harmonic transition-state theory on RPBE//rev-vdW-DF2 gives the reaction cyclo[CH(Si)CHCHCHCH]* → (Cp)* + Si* on Si-terminated IrSi(011) (axes b < a < c) a log10 k_fwd (s⁻¹) at 200 °C of 7.0, a log10 k_fwd (s⁻¹) at 300 °C of 8.1, a log10 k_fwd (s⁻¹) at 400 °C of 9.0 and a log10 of the reverse rate constant in s⁻¹ at 300 °C, per site at unit coverages of 7.8.

LC-ωPBE-D3(BJ)/SMD//B3LYP-D4 gives the conversion of Zn(OH)(OGa(OH)2(H2O))(H2O)2 into Ga(OH)2(OOH)(H2O) and Zn(OH)2(H2O)2 by reaction with H2O2 in water (1 M undissociated species in pure water, implicit solvent only) (remark: checked against only a few measurements) a Gibbs free energy change for the reaction at 25 °C of 79.7 kJ/mol.

scalar-relativistic MP2 gives an isolated neutral Zn–Te atom pair (most stable electronic state found, E = 0 for the dissociated atoms) (remark: not checked against measurements) a potential energy of interaction with the atoms 1.3 Å apart of 40.43 eV, a potential energy of interaction with the atoms 1.4 Å apart of 25.58 eV, a potential energy of interaction with the atoms 1.5 Å apart of 15.97 eV, a potential energy of interaction with the atoms 1.6 Å apart of 9.664 eV, a potential energy of interaction with the atoms 1.8 Å apart of 2.803 eV and a potential energy of interaction with the atoms 2 Å apart of 0.000 eV.

rev-vdW-DF2 on r2SCAN+rVV10 geometries gives the reaction Si-H + H2 → Si-H + H2 of one molecule with one Si-H bond in a-Si:H with C_H = 10 at.% (simulation cell: H12Si108) (at one 1.5 Å bond picked for a low product, with the attacked Si bonded to 1 H and 3 Si, and the leaving H to 1 Si) (remark: the same calculation in r2SCAN+rVV10 missed its lab check on reaction energies; a learned potential made the glass; some cells of the glass have a lower form; an exchange, so it measures only a rearrangement of the glass; counted from a lower form of the glass) a ΔE_rxn (vs. free molecule + empty glass, by-product removed to the gas phase, negative = favourable) of 0.00 eV.

DD-PBE0 gives an O vacancy in amorphous In-Ga oxide (In:Ga = 1:1) (32 sampled sites that can trap electrons, Fermi level at the conduction band minimum) (remark: a learned potential made the glass; not checked against measurements) a proportion of sites with equilibrium charge state 0 of 69 % and a proportion of sites with equilibrium charge state +2 of 31 %.

HSE06 predicts that interstitial O in InGaZnO4 [P2/m] (with its cations ordered, net spin 1 μB at charge -1 and 0 μB at charge -2) (remark: one charge is never the lowest (negative U); such values missed their lab check) has an E(q = -1, R_eq of q = -2) − E(q = -1, R_eq of q = -1) of 1.25 eV, a Huang–Rhys factor S for relaxation in charge state -1 from the geometry of charge state -2 of 43, an effective phonon frequency ħΩ for charge state -1 in the -1/-2 configuration coordinate diagram of 25 meV, an E(q = -2, R_eq of q = -1) − E(q = -2, R_eq of q = -2) of 1.78 eV, a Huang–Rhys factor S for relaxation in charge state -2 from the geometry of charge state -1 of 57 and an effective phonon frequency ħΩ for charge state -2 in the -1/-2 configuration coordinate diagram of 28 meV.

RPBE on r2SCAN+rVV10 geometries gives a wurtzite Al0.67Sc0.33N(0001) thin-film capacitor with its top and bottom Al(111) electrodes shorted together (8 cation planes thick, ordered alloy with zigzag chains of the rarer cation, fcc Al strained to fit the film, abrupt single-domain model, with 1/3 H added for each outermost cation at its top interface, polarized toward the top interface) (remark: the same calculation in HSE06 missed its lab check; an electrode reconstructed) an E_C − E_F at the interface that the polarisation points away from of 0.72 eV, a conduction-band offset from the electrode Fermi level (P toward the interface) of 0.78 eV, a p-type SBH (polarization away from the interface) of 2.21 eV and a hole injection barrier at the electrode to which the polarization points of 2.16 eV.

r2SCAN-D4/SMD//B3LYP-D4 gives Si–Ge oxidation by H2O2(aq) in SiGe modeled as the SiH2(OH)-Ge(SiH3)3 cluster (extra explicit H2O: 3, etchant: 1 mol/L, reaction type: multistep oxidation) (remark: this method missed its lab check) a Gibbs energy change ΔG for forming the prereaction complex from the separated reactants at 25 °C of 17.3 kJ/mol, a Gibbs free energy of the first intermediate (adduct) relative to the separated reactants at 25 °C of 59.2 kJ/mol, a ΔG(IM2) relative to isolated reactants (adduct, T = 25 °C) of 35.4 kJ/mol, a Gibbs energy of the third transition state relative to the separated reactants (Ge-O forms, Si-Ge breaks, O-O breaks and 2 H transfers, 25 °C) of 44.7 kJ/mol and a relative Gibbs energy of the post-reaction complex (25 °C, separated reactants as zero) of -409.8 kJ/mol.

r2SCAN+rVV10 predicts that the reaction Si-O + H2O → Si-OH + H-O of one molecule with one Si-O bond in organosilicate glass (SiCOH) with CH3/Si = 2/3 (Si27C18O45H54 model) (unreacted molecule next to one representative bond, d(Si–O) = 1.62 Å, ∠Si–O–Si = 150°, attacked Si bound to 3 O + 1 C, leaving O to 2 Si) (remark: the glass is a bond-switching model) has a net Bader charge of the silicon atom under attack of 3.16 e, a Bader charge of the leaving oxygen of -1.63 e, a Bader charge on the O atom of the molecule of -1.26 e and an AIM charge on the hydrogen atom being transferred of 0.61 e.

transition-state theory on HSE06-D3(BJ)//r2SCAN+rVV10 with a ωB97M-V cluster correction predicts that the etch step H2O2(g) → H2O (near the surface, with no covalent bond to it) + O (on its neighbour Si and the site's own Ge), with the surface's Si-Ge (the named bond) parted (the first reaction of H2O2 near the Ge-Si dimer bond of (*Ge)2(*SiH)GeH) on Si0.5Ge0.5(100)-(2×1), with one H on each dimer atom (1.22 nm² supercell) (remark: r2SCAN+rVV10 missed its lab check on barriers; another bond may react more easily; one random arrangement of the alloy) has a log10 of the rate of passing over the activation barrier in s⁻¹ per available site, gas reactant at 1 Torr, 25 °C of -16.2, a log10 of the rate of passing over the activation barrier in s⁻¹ per available site, gas reactant at 1 Torr, 250 °C of -8.2, a log10 of the rate of passing over the activation barrier in s⁻¹ per available site, gas reactant at 1 Torr, 600 °C of -3.7, a log10 k_ads→TS (s⁻¹) at 25 °C, adsorbed state as reactant of -9.8 and a log10 k_ads→TS (s⁻¹) at 250 °C, adsorbed state as reactant of -0.5.

PBE0-D3(BJ)/SMD//B3LYP-D4 with no outer waters and a literature proton hydration energy gives the protolytic equilibrium [TiCl3(OH)(H2O)2] ⇌ [TiOCl3(H2O)2]⁻ + H⁺ in aqueous medium (remark: the same calculation in ωB97M-V/SMD missed its lab check; the method's mean absolute error on like measurements is 4.1 log units) a −log₁₀ K_a (T = 25 °C) of -0.2.

LDA predicts that polar orthorhombic (Pca2_1) Hf0.5Zr0.5O2, Al on 6.25% of cation sites, compensating O vacancies on 1.56% of O sites, uncompensated O vacancies on 1.56% of O sites (mechanically free, single Hf15Zr15Al2O62 SQS, monodomain, long axis as 1, polarization as 3, sign of P taken from the fluorite reference) (remark: not checked against measurements) has a second-order elastic constant C44 of 75 GPa, a second-order elastic constant C55 of 75 GPa and a second-order elastic constant C66 of 117 GPa.

HSE06 on r2SCAN geometries gives a Zn atom (neighbours O at 1.90, 1.92, 1.96 and 2.40 Å; nearest metal Ga at 2.96 Å; 4.17 Å from the defect) at an O vacancy holding one H (charge 0; as H on metal; the missing O was bonded to 2 Ga and 1 Zn; nearest metals Ga at 1.8 Å, Zn at 2.0 Å, Ga at 2.4 Å, Zn at 2.5 Å and Zn at 3.1 Å) in amorphous indium gallium zinc oxide with an atomic ratio of In:Ga:Zn = 1:3:6 (remark: a learned potential made the glass; it may ionize in a larger cell; this form is never the stable one in HSE06) a local s spin magnetization inside the PAW sphere of 0.003 electrons, a spin-up minus spin-down p occupancy of the atom's PAW sphere of 0.003 electrons and a d-orbital spin population in the atom's PAW sphere of 0.001 electrons.

r2SCAN predicts that interstitial Ta in HfO2 [P42/nmc] (remark: this charge state isn't settled) has a Bader charge on Ta for defect charge state q = +5 of 2.86 e, a Bader charge on Ta for defect charge state q = +3 of 2.20 e and a Bader charge on Ta for defect charge state q = +1 of 1.52 e.

r2SCAN predicts that the F-43m SiGe host with aluminum incorporated at 0.926% of the germanium lattice positions (2.2×10²⁰ cm⁻³) (atomically ordered alloy, neutral dopants on a regular lattice, r2SCAN cell of the dopant-free crystal, SOC off) (remark: the same calculation in HSE06 missed its lab check) has a calculated change in E_g on adding as many holes to the undoped host in jellium of 0.005 eV, an optical mass m_opt with the acceptors replaced by host atoms and jellium at the same hole count of 0.288 mₑ and an unscreened plasma energy E_p of the host crystal with the same hole density compensated by jellium instead of dopant ions of 1.02 eV.

CCSD(T)//ωB97X-D3(BJ) predicts that the gas-phase dissociative ionization e⁻ + SnMeBr3 → SnBr3 + CH3⁺ + 2 e⁻ (remark: not checked against measurements) has a reaction threshold energy from thermochemistry at 0 K of 12.63 eV.